Computed values

1. Ru (P63/mmc), jump of one solute In atom into a neighboring Ru vacancy, 2.7 Å jump with fractional vector 1, 1, 0: r2SCAN + a wind-force scattering model (remark: this method missed its lab check; its sign is often wrong in transition metals) K (= Z*w·ρ, j ∥ jump direction, negative along the electron flow) 57 μΩ-cm
2. cubic Ir (#225), Cu solute–vacancy exchange jump into a neighboring Ir site, jump distance 2.72 Å, fractional displacement (0, 0.5, 0.5): r2SCAN + a wind-force scattering model (remark: this method missed its lab check; the calculated sign isn't robust; its sign is often wrong in transition metals) K (= Z*w·ρ, j ∥ jump direction, negative along the electron flow) 4 μΩ-cm
3. Cu (Fm-3m), jump of one solute In atom into a neighboring Cu vacancy, 2.53 Å jump with fractional vector 0, 0.5, 0.5: LAK + a wind-force scattering model (remark: the same calculation in r2SCAN missed its lab check) K (= Z*w·ρ, j ∥ jump direction, negative along the electron flow) -121 μΩ-cm
4. cubic Mo (#229), Ga solute–vacancy exchange jump into a neighboring Mo site, jump distance 2.73 Å, fractional displacement (0.5, 0.5, 0.5): RPBE + a wind-force scattering model (remark: the same calculation in r2SCAN missed its lab check; its sign is often wrong in transition metals) K (= Z*w·ρ, j ∥ jump direction, negative along the electron flow) 40 μΩ-cm